compound & symmetry & system & method & result \\
\hline
ordered Ga$_{0.25}$Al$_{0.75}$Sb & No. 9 & - & DFT-PBEsol & m$_{e}$* 0.08 m_e \\
CaCu5-type lanthanum pentanickel & - & -0.5% biaxial strain in the (0001) plane & DFT-PBEsol & magnetic moment per atom 0.2 Bohr magnetons per atom \\